Computed values

EtNH2 adsorbed on bare Cu(111), undissociated, 1.14 molecules/nm² | vdW-DF2 (remark: the same calculation in r2SCAN+rVV10 missed its lab check) | adsorption energy (negative if bound): -0.64 eV
SiMe3(NHSiMe3) adsorbed on a free monolayer of MoS2, undissociated, 0.72 molecules/nm² | rev-vdW-DF2//r²SCAN+rVV10 (remark: not checked against measurements) | adsorption energy (negative if bound): -0.53 eV
clean alpha-phase MoO3(010) substrate after HfBr4 adsorption, undissociated, 0.77 molecules/nm² | ωB97M-V//r²SCAN+rVV10 (remark: not checked against measurements) | adsorption energy (negative if bound): -0.58 eV
SF4 on partially silylated alpha-cristobalite SiO2(101) with 2.4 OSiMe3 and 2.4 OH per nm², undissociated, 0.61 molecules/nm² | HSE06-D3//r²SCAN+rVV10 (remark: not checked against measurements; distant slab atoms move, so it may depend on the cell's size; one of several forms of this termination; at best metastable, as a reacted form is lower in r2SCAN+rVV10) | adsorption energy (negative if bound): -0.38 eV
N2 adsorbed on the Al-terminated θ-CuAl2(001) surface | rev-vdW-DF2 (remark: this method missed its lab check; the surface itself rearranges) | adsorption energy (negative if bound): -0.45 eV | formation energy (against NH3(g) and H2(g)): 1.24 eV
Al(NMe2)3 adsorbed on Ru(0001), with a quarter layer of O in hcp hollows (2×2), coverage 0.99 per nm², intact | rev-vdW-DF2 (remark: not checked against measurements; counts from the monomer, though the vapour can be largely dimers) | adsorption energy (negative if bound): -2.89 eV
SiMe3(NHSiMe3) adsorbed on fluorinated monoclinic ZrO2(-111), with 18.0 F per nm², undissociated, 0.75 molecules/nm² | RPBE-D3//r²SCAN+rVV10 (remark: not checked against measurements; the surface is metastable, as it has a lower form; a bond of the surface opens) | adsorption energy (negative if bound): -1.04 eV
PhSH adsorbed on Si(100)-(2×1), with one H on each dimer atom, undissociated, 0.85 molecules/nm² | rev-vdW-DF2//r²SCAN+rVV10 (remark: not checked against measurements) | adsorption energy (negative if bound): -0.40 eV
MoO2Cl adsorbed on Si-terminated tetragonal MoSi2(112) | r²SCAN+rVV10//rev-vdW-DF2 (remark: the same calculation in rev-vdW-DF2 missed its lab check; the surface itself rearranges) | adsorption energy (negative if bound): -5.19 eV | formation energy (against Mo(s), HCl(g), H2O(g) and H2(g)): -3.25 eV
N2 on Co/Si-terminated CoSi2(110) | r²SCAN+rVV10//rev-vdW-DF2 (remark: the same calculation in rev-vdW-DF2 missed its lab check) | adsorption energy (negative if bound): -0.71 eV | formation energy (against NH3(g) and H2(g)): 1.28 eV
clean alpha-phase Al2O3(0001) substrate after SiH2 adsorption, undissociated, 0.73 molecules/nm² | RPBE-D3//r²SCAN+rVV10 (remark: not checked against measurements; at best metastable, as a reacted form is lower in r2SCAN+rVV10) | adsorption energy (negative if bound): -2.24 eV
HF on wurtzite-type ZnO(10-10) bearing 3.0 singly coordinated OH, 3.0 bridging OH and 3.0 molecular H2O per nm², undissociated, 0.75 molecules/nm² | r²SCAN+rVV10 (remark: not checked against measurements; at best metastable, as a reacted form is lower in r2SCAN+rVV10) | adsorption energy (negative if bound): -0.84 eV
RuF3 adsorbed on aluminum-terminated RuAl(100) after deposition of 9.3 at./nm² of aluminum, 1.07 nm² surface supercell | r²SCAN+rVV10//rev-vdW-DF2 (remark: the same calculation in rev-vdW-DF2 missed its lab check on clean surfaces; a bond is so stretched that an adsorbate may be little more than its pieces; an adsorbed state may be short-lived) | adsorption energy (negative if bound): -7.70 eV
H2O2 adsorbed on fluorinated monoclinic HfO2(001) with 7.6 bridging F per nm², undissociated, 0.95 molecules/nm² | rev-vdW-DF2//r²SCAN+rVV10 (remark: not checked against measurements; one of several forms of this termination; the surface is metastable, as it has a lower form) | adsorption energy (negative if bound): -1.29 eV
MoF6 on NH-terminated TiN(111), with 1 ML NH in the next-layer N sites, undissociated, 1.08 molecules/nm² | vdW-DF2 (remark: not checked against measurements; an idealized termination) | adsorption energy (negative if bound): -1.99 eV
AlMe3 adsorbed on Si0.5Ge0.5(100)-(2×1), with one H on each dimer atom, undissociated, 0.82 molecules/nm² | HSE06-D3//r²SCAN+rVV10 (remark: not checked against measurements; one random arrangement of the alloy; counts from the monomer, though the vapour can be largely dimers; at best metastable, as a reacted form is lower in r2SCAN+rVV10) | adsorption energy (negative if bound): -0.68 eV
ZrI3 adsorbed on Si-terminated ZrSi2(021) (axes c < a < b) | RPBE//rev-vdW-DF2 (remark: the same calculation in rev-vdW-DF2 missed its lab check) | adsorption energy (negative if bound): -2.30 eV | formation energy (against Zr(s), HI(g) and H2(g)): -4.92 eV
3-hexyne adsorbed on W(110), with half a layer of O in threefold hollows (2×1), undissociated, 0.88 molecules/nm² | r²SCAN+rVV10 (remark: not checked against measurements; a bond of the surface opens) | adsorption energy (negative if bound): -3.89 eV
MeNH2 adsorbed on bare Mo(110), undissociated, 0.89 molecules/nm² | r²SCAN+rVV10 (remark: this method missed its lab check) | adsorption energy (negative if bound): -1.40 eV
CO2 adsorbate on β-phase Si3N4(0001) with 6.0 F and 6.0 NH per nm², undissociated, 0.67 molecules/nm² | RPBE-D3//r²SCAN+rVV10 (remark: not checked against measurements) | adsorption energy (negative if bound): -0.21 eV
AlEt3 adsorbed on bare Cu2O(111), undissociated, 0.81 molecules/nm² | HSE06-D3//r²SCAN+rVV10 (remark: not checked against measurements; distant slab atoms move, so it may depend on the cell's size; counts from the monomer, though the vapour can be largely dimers; the surface is metastable, as it has a lower form; at best metastable, as a reacted form is lower in r2SCAN+rVV10) | adsorption energy (negative if bound): -3.35 eV
C2H2 on Al/Ni-terminated NiAl(110) | r²SCAN+rVV10//rev-vdW-DF2 (remark: the same calculation in rev-vdW-DF2 missed its lab check) | adsorption energy (negative if bound): -2.46 eV | formation energy (against CH4(g) and H2(g)): 2.45 eV
HfCl4 adsorbed on the amorphous InGaZnO4 surface carrying 6.9 OH per square nanometre, undissociated, 0.86 molecules/nm² | r²SCAN+rVV10 (remark: not checked against measurements; one small patch, and a learned potential made the glass; the surface is metastable, as it has a lower form; a bond of the surface opens) | adsorption energy (negative if bound): -2.99 eV
SiH3N(C(CH3)(NCH3))(CH3) adsorbed on Si-terminated MnP-type RhSi(011) (axes b < a < c) | RPBE//rev-vdW-DF2 (remark: the same calculation in rev-vdW-DF2 missed its lab check; some starts fell apart, so it may be short-lived) | adsorption energy (negative if bound): -0.13 eV | formation energy (against CH4(g), NH3(g), SiH4(g) and H2(g)): 5.14 eV
CH3N(CH3)CH2CH2NCH2 on Ni/Si-terminated NiSi(111) | r²SCAN+rVV10//rev-vdW-DF2 (remark: the same calculation in rev-vdW-DF2 missed its lab check) | adsorption energy (negative if bound): -3.23 eV | formation energy (against CH4(g), NH3(g) and H2(g)): 3.75 eV
HfCl4 adsorbed on fluorinated bixbyite In2O3(111) with 10.1 F per nm², undissociated, 0.56 molecules/nm² | rev-vdW-DF2//r²SCAN+rVV10 (remark: not checked against measurements; one of several forms of this termination; a bond of the surface opens) | adsorption energy (negative if bound): -1.87 eV
CF4 on an initially clean (100) surface of MgO, undissociated, 0.71 molecules/nm² | ωB97M-V//r²SCAN+rVV10 (remark: not checked against measurements) | adsorption energy (negative if bound): -0.26 eV
SiI2 adsorbed on Si-terminated Mo3Si(110) | optB88-vdW//rev-vdW-DF2 (remark: the same calculation in rev-vdW-DF2 missed its lab check; some starts fell apart, so it may be short-lived) | adsorption energy (negative if bound): -2.90 eV | formation energy (against HI(g), SiH4(g) and H2(g)): -3.02 eV
(CH3)2AlCl adsorbed on Ge(100)-(2×1) with each dimer atom bonded to a single H, undissociated, 0.78 molecules/nm² | RPA@PBEsol//r²SCAN+rVV10 (remark: not checked against measurements; counts from the monomer, though the vapour can be largely dimers) | adsorption energy (negative if bound): -0.55 eV
SiMe3(NMe2) adsorbed on bare monoclinic WO3(001), undissociated, 0.92 molecules/nm² | ωB97M-V//r²SCAN+rVV10 (remark: not checked against measurements) | adsorption energy (negative if bound): -1.04 eV
TaF5 adsorbed on bare anatase TiO2(101), coverage 0.86 per nm², intact | rev-vdW-DF2//r²SCAN+rVV10 (remark: not checked against measurements; counts from the monomer, though the vapour can be largely dimers) | adsorption energy (negative if bound): -1.84 eV
SiMe2(NMe2)2 adsorbed on Ir(111), with a quarter layer of O in fcc hollows (2×2), coverage 0.98 per nm², intact | vdW-DF2 (remark: not checked against measurements) | adsorption energy (negative if bound): -0.97 eV